Simulation summary

1. orthorhombic GeCSn6 [Cmm2, #35]: GFN1-xTB (tight binding) (remark: without LO-TO splitting) highest Γ-point phonon frequency 489 cm⁻¹
2. tetragonal ZrCr2Pd9 [P4/mmm, #123]: PET-OMat-S (machine-learned potential) (remark: without LO-TO splitting) highest Γ-point phonon frequency 205 cm⁻¹
3. HfTiNi2Ge4 [P4mm]: HSE (remark: without LO-TO splitting) highest Γ-point phonon frequency 273 cm⁻¹
4. VSnS3Se [Ima2]: PET-OMat-S (machine-learned potential) (remark: without LO-TO splitting) highest Γ-point phonon frequency 371 cm⁻¹